Computed values

* Al4Te2SeS, sheet: PBE0@PBE computed band gap 2.56 eV
* CdHgSeTe (space group #160), +1% (0001) biaxial strain: PBE computed band gap 0.00 eV